hafnium silicate (I41/amd), nitrogen-silicon pair (N_O–Si_Hf), charge 0, Cs symmetry, local vibrational mode: the 2nd highest of 3, mostly of atoms other than the defect's Si and N, in a phonon gap by PBEsol at r2SCAN's lattice (remark: its lab check passed, but had no case like this; may depend on the cell's size and k-points) => wave number within the harmonic approximation 788 cm^-1
magnesium oxide (Fm-3m), boron-scandium pair (B_Mg–Sc_Mg), charge +1, Cs symmetry, local vibrational mode: the 3rd highest of 3 by PBEsol at r2SCAN's lattice (remark: its lab check passed, but had no case like this) => wave number within the harmonic approximation 786 cm^-1